Simulation summary

Σ5 (310)[001] symmetric tilt GB in CsCl-type NiAl with Sn on Ni sites, 1.29 solute atoms/nm²
functional: DFT (PBEsol)
remark: not checked against measurements
segregation energy from the same sort of site in bulk NiAl (negative if bound) (most stable site): -1.79 eV